One HF molecule in a-SiO2 (in the ring of 10 Si and 10 O forming one cell's limiting constriction, whose centre lies 2.34 Å from the nearest atom of the undistorted network, shortest contact 1.68 Å for H···O) was studied in rev-vdW-DF2 on r²SCAN+rVV10 geometries (remark: not checked against measurements; a learned potential made the glass), where its barrier to permeation (highest point of the easiest path through the glass, relative to the free gas) equals 0.11 eV and its barrier to diffusion (highest point of the easiest path through the glass, relative to the lowest site) equals 0.50 eV.

One triplet O2 molecule in organosilicate glass (SiCOH) with CH3/Si = 2/3 (Si27C18O45H54 model) (at the limiting aperture of a single model cell, centered 1.75 Å from the closest atom of the undeformed glass, with a nearest contact of 2.57 Å from diffusant O to network H) was studied in rev-vdW-DF2 on r²SCAN+rVV10 geometries (remark: not checked against measurements; the glass is a bond-switching model; the search can miss sites where the gas takes an electron or reacts; what the saddle joins is unconfirmed; the top is approximate, as no saddle converged), where its barrier to permeation (highest point of the easiest path through the glass, relative to the free gas) equals -0.03 eV and its barrier to diffusion (highest point of the easiest path through the glass, relative to the lowest site) equals 0.22 eV.

Within PBE0-D3(BJ) on r²SCAN+rVV10 geometries, one Ne atom in a-HfSiO4 (bottleneck geometry for a single cell: centre to nearest atom of the empty glass 1.46 Å, ring composition 3 Hf, 4 Si and 7 O, shortest guest–glass separation Ne···O 2.32 Å) (remark: not checked against measurements; a learned potential made the glass; the top is approximate, as no saddle converged) is found to have a barrier to permeation (highest point of the easiest path through the glass, relative to the free gas) of 1.38 eV and a barrier to diffusion (highest point of the easiest path through the glass, relative to the lowest site) of 1.49 eV.

One triplet O2 molecule in hydrogenated amorphous carbon (a-C:H) with 36% H (modelled as C96H54) (at one cell's bottleneck, in a ring of 26 C atoms, centred 1.43 Å from the nearest atom of the undisturbed glass, closest contact O to H 1.70 Å) was studied in rev-vdW-DF2 on r²SCAN+rVV10 geometries (remark: not checked against measurements; the glass is a bond-switching model; the search can miss sites where the gas takes an electron or reacts), where its barrier to permeation (highest point of the easiest path through the glass, relative to the free gas) equals 1.68 eV.

One CH4 molecule in BPSG (Si28B6P4O75 model, Si:B:P = 14:3:2) (bottleneck geometry for a single cell: centre to nearest atom of the empty glass 1.98 Å, ring composition 5 Si, 2 B and 7 O, shortest guest–glass separation H···O 2.03 Å) was studied in rev-vdW-DF2 on r²SCAN+rVV10 geometries (remark: not checked against measurements; the glass is a bond-switching model; bonds of the glass change; counted from a lower form of the glass), where its barrier to permeation (highest point of the easiest path through the glass, relative to the free gas) equals 2.19 eV and its barrier to diffusion (highest point of the easiest path through the glass, relative to the lowest site) equals 2.41 eV.

Within PBE0-D3(BJ) on r²SCAN+rVV10 geometries, one Ar atom in H12Si108 model of a-Si:H with 10% H (at the diffusion bottleneck of one model cell, within a ring of 12 silicon atoms, centred 1.52 Å from the nearest atom of the undistorted glass, with a closest contact of 2.39 Å between Ar and H) (remark: not checked against measurements; a learned potential made the glass; bonds of the glass change) is found to have a barrier to permeation (highest point of the easiest path through the glass, relative to the free gas) of 4.59 eV and a barrier to diffusion (highest point of the easiest path through the glass, relative to the lowest site) of 4.73 eV.

Within rev-vdW-DF2 on r²SCAN+rVV10 geometries, one Ar atom in amorphous HfO2 (at one cell's bottleneck, in a ring of 4 Hf and 4 O atoms, centred 2.03 Å from the nearest atom of the undisturbed glass, closest contact Ar to O 2.41 Å) (remark: not checked against measurements; a learned potential made the glass; bonds of the glass change; a lower path may be missing) is found to have a barrier to permeation (highest point of the easiest path through the glass, relative to the free gas) of 4.27 eV and a barrier to diffusion (highest point of the easiest path through the glass, relative to the lowest site) of 2.68 eV.

Within rev-vdW-DF2 on r²SCAN+rVV10 geometries, one H2 molecule in Si2N2O glass (at one cell's bottleneck, in a ring of 5 Si, 4 N and 1 O atoms, centred 1.87 Å from the nearest atom of the undisturbed glass, closest contact H to N 1.93 Å) (remark: not checked against measurements; a learned potential made the glass) is found to have a barrier to permeation (highest point of the easiest path through the glass, relative to the free gas) of 1.72 eV and a barrier to diffusion (highest point of the easiest path through the glass, relative to the lowest site) of 1.83 eV.

Within PBE0-D3(BJ) on r²SCAN+rVV10 geometries, one Xe atom in CH2-bridged OSG (SiCOH) with CH2 at 25% of the bridging sites (modeled as Si32C16O48H32) (bottleneck geometry for a single cell: centre to nearest atom of the empty glass 1.61 Å, ring composition 8 Si, 2 C and 6 O, shortest guest–glass separation Xe···O 2.93 Å) (remark: not checked against measurements; the glass is a bond-switching model) is found to have a barrier to permeation (highest point of the easiest path through the glass, relative to the free gas) of 1.37 eV and a barrier to diffusion (highest point of the easiest path through the glass, relative to the lowest site) of 1.62 eV.

Within r²SCAN+rVV10, one CO molecule in a-Si4O5N2 (bottleneck geometry for a single cell: centre to nearest atom of the empty glass 2.12 Å, ring composition 7 Si, 3 N and 4 O, shortest guest–glass separation C···O 2.42 Å) (remark: not checked against measurements; a learned potential made the glass; for the intact gas, which may also react with the glass) is found to have a barrier to permeation (highest point of the easiest path through the glass, relative to the free gas) of 2.00 eV, a barrier to diffusion (highest point of the easiest path through the glass, relative to the lowest site) of 2.15 eV and a zero-point correction to the barrier to permeation of 0.07 eV.

Within PBE0-D3(BJ) on r²SCAN+rVV10 geometries, one triplet O2 molecule in SiO2 (amorphous, Si:OH = 6:1, model formula Si36O75H6) (at one supercell's bottleneck, with a closest O–O contact of 2.64 Å and its centre 2.37 Å from the nearest atom of the empty host) (remark: not checked against measurements; the glass is a bond-switching model; the search can miss sites where the gas takes an electron or reacts) is found to have a barrier to permeation (highest point of the easiest path through the glass, relative to the free gas) of 0.28 eV and a barrier to diffusion (highest point of the easiest path through the glass, relative to the lowest site) of 0.53 eV.

Within r²SCAN+rVV10, one N2 molecule in PSG with a 1:8 P:Si atomic ratio (modeled as Si32P4O74) (bottleneck geometry for a single cell: centre to nearest atom of the empty glass 2.09 Å, ring composition 11 Si, 1 P and 12 O, shortest guest–glass separation N···O 2.52 Å) (remark: not checked against measurements; the glass is a bond-switching model) is found to have a barrier to permeation (highest point of the easiest path through the glass, relative to the free gas) of 0.80 eV, a barrier to diffusion (highest point of the easiest path through the glass, relative to the lowest site) of 1.09 eV and a zero-point correction to the barrier to permeation of 0.05 eV.

Within rev-vdW-DF2 on r²SCAN+rVV10 geometries, one NH3 molecule in fluorinated silica glass (SiOF) at 7 at.% F (simulated as Si36F8O68) (in the ring of 8 Si and 8 O forming one cell's limiting constriction, whose centre lies 2.28 Å from the nearest atom of the undistorted network, shortest contact 2.07 Å for H···O) (remark: not checked against measurements; the glass is a bond-switching model) is found to have a barrier to permeation (highest point of the easiest path through the glass, relative to the free gas) of 0.20 eV and a barrier to diffusion (highest point of the easiest path through the glass, relative to the lowest site) of 0.83 eV.

Within rev-vdW-DF2 on r²SCAN+rVV10 geometries, one He atom in a-Al2O3 (at the bottleneck of one cell, in a ring of 5 Al and 5 O atoms, centered 1.58 Å from the nearest atom of the unperturbed glass, shortest contact He–Al 1.74 Å) (remark: not checked against measurements; a learned potential made the glass; bonds of the glass change) is found to have a barrier to permeation (highest point of the easiest path through the glass, relative to the free gas) of 2.15 eV and a barrier to diffusion (highest point of the easiest path through the glass, relative to the lowest site) of 2.00 eV.

One CO molecule in amorphous silicon oxycarbide with 9% C and no H (modelled as Si42C10O64) was studied in r²SCAN+rVV10 (remark: not checked against measurements; the glass is a bond-switching model; for the intact gas, which may also react with the glass), where its barrier to permeation (highest point of the easiest path through the glass, relative to the free gas, median over 5 cells) equals 0.48 eV, its barrier to permeation with zero-point energy (highest point of the easiest path through the glass, relative to the free gas, median over 5 cells) equals 0.53 eV, its barrier to diffusion (highest point of the easiest path through the glass, relative to the lowest site, median over 5 cells) equals 0.82 eV and its barrier to diffusion with zero-point energy (highest point of the easiest path through the glass, relative to the lowest site, median over 5 cells) equals 0.85 eV.

One H2 molecule in hydrogenated amorphous silicon carbonitride (SiCN:H) with 39% H (modelled as Si36N22C28H54) (at one cell's bottleneck, in a ring of 13 Si, 10 C and 3 N atoms, centred 1.99 Å from the nearest atom of the undisturbed glass, closest contact H to H 2.13 Å) was studied in r²SCAN+rVV10 (remark: not checked against measurements; the glass is a bond-switching model), where its barrier to permeation (highest point of the easiest path through the glass, relative to the free gas) equals 0.21 eV, its barrier to diffusion (highest point of the easiest path through the glass, relative to the lowest site) equals 0.34 eV and its zero-point correction to the barrier to permeation equals 0.08 eV.

Within rev-vdW-DF2 on r²SCAN+rVV10 geometries, one NH3 molecule in sp²-bonded a-BN (at one cell's bottleneck, in a ring of 7 B and 7 N atoms, centred 1.29 Å from the nearest atom of the undisturbed glass, closest contact N to B 1.45 Å) (remark: not checked against measurements; the glass is a bond-switching model; bonds of the glass change; for the intact gas, which may also react with the glass; a lower path may be missing) is found to have a barrier to permeation (highest point of the easiest path through the glass, relative to the free gas) of 2.84 eV and a barrier to diffusion (highest point of the easiest path through the glass, relative to the lowest site) of 4.26 eV.

Within r²SCAN+rVV10, one H2O molecule in Si22C22O33H66 supercell representing low-k OSG (SiCOH) with one terminal methyl per Si (at one supercell's bottleneck, with a closest H–H contact of 1.97 Å and its centre 1.9 Å from the nearest atom of the empty host) (remark: not checked against measurements; the glass is a bond-switching model; a lower path may be missing) is found to have a barrier to permeation (highest point of the easiest path through the glass, relative to the free gas) of -0.24 eV, a barrier to diffusion (highest point of the easiest path through the glass, relative to the lowest site) of 0.34 eV and a zero-point correction to the barrier to permeation of 0.06 eV.

Within r²SCAN on r²SCAN+rVV10 geometries, one H2 molecule in a-InGaZnO4 (bottleneck geometry for a single cell: centre to nearest atom of the empty glass 1.88 Å, ring composition 3 Ga, 1 In and 4 O, shortest guest–glass separation H···O 1.95 Å) (remark: not checked against measurements; a learned potential made the glass; for the intact gas, which may also react with the glass) is found to have a barrier to permeation (highest point of the easiest path through the glass, relative to the free gas) of 1.78 eV and a barrier to diffusion (highest point of the easiest path through the glass, relative to the lowest site) of 1.75 eV.

One He atom in non-crystalline SiBCN with 8 atom % H (represented by Si28B24N54C8H10) (bottleneck geometry for a single cell: centre to nearest atom of the empty glass 2.01 Å, ring composition 4 Si, 3 B and 7 N, shortest guest–glass separation He···N 2.16 Å) was studied in rev-vdW-DF2 on r²SCAN+rVV10 geometries (remark: not checked against measurements; the glass is a bond-switching model), where its barrier to permeation (highest point of the easiest path through the glass, relative to the free gas) equals 0.89 eV and its barrier to diffusion (highest point of the easiest path through the glass, relative to the lowest site) equals 0.94 eV.

One Ar atom in amorphous ZrO2 (at one cell's bottleneck, in a ring of 5 Zr and 5 O atoms, centred 0.95 Å from the nearest atom of the undisturbed glass, closest contact Ar to O 2.41 Å) was studied in rev-vdW-DF2 on r²SCAN+rVV10 geometries (remark: not checked against measurements; a learned potential made the glass; bonds of the glass change; a lower path may be missing), where its barrier to permeation (highest point of the easiest path through the glass, relative to the free gas) equals 5.10 eV and its barrier to diffusion (highest point of the easiest path through the glass, relative to the lowest site) equals 3.89 eV.

Within rev-vdW-DF2 on r²SCAN+rVV10 geometries, one HCl molecule in low-k organosilicate glass (SiCOH) with a 1:3 CH3:Si ratio (Si30C10O55H30 supercell) (at the limiting aperture of a single model cell, centered 1.13 Å from the closest atom of the undeformed glass, with a nearest contact of 1.73 Å from diffusant H to network O) (remark: not checked against measurements; the glass is a bond-switching model; the top is approximate, as no saddle converged) is found to have a barrier to permeation (highest point of the easiest path through the glass, relative to the free gas) of 0.40 eV and a barrier to diffusion (highest point of the easiest path through the glass, relative to the lowest site) of 0.82 eV.

Within PBE0-D3(BJ) on r²SCAN+rVV10 geometries, one H2 molecule in amorphous Si30B8O72 (borosilicate glass, 4 B : 15 Si) (bottleneck geometry for a single cell: centre to nearest atom of the empty glass 2.05 Å, ring composition 6 Si, 2 B and 8 O, shortest guest–glass separation H···O 2.11 Å) (remark: not checked against measurements; the glass is a bond-switching model) is found to have a barrier to permeation (highest point of the easiest path through the glass, relative to the free gas) of 0.38 eV and a barrier to diffusion (highest point of the easiest path through the glass, relative to the lowest site) of 0.52 eV.

One HF molecule in amorphous SiOCN with 11% H (modelled as Si40O40N18C10H14) (at one cell's bottleneck, in a ring of 12 Si, 1 C, 5 N and 6 O atoms, centred 2.33 Å from the nearest atom of the undisturbed glass, closest contact H to H 1.78 Å) was studied in r²SCAN+rVV10 (remark: not checked against measurements; the glass is a bond-switching model; for the intact gas, which may also react with the glass; one of the path's saddles is unconfirmed, so the barrier may be too low), where its barrier to permeation (highest point of the easiest path through the glass, relative to the free gas) equals -0.22 eV, its barrier to diffusion (highest point of the easiest path through the glass, relative to the lowest site) equals 0.60 eV and its zero-point correction to the barrier to permeation equals 0.03 eV.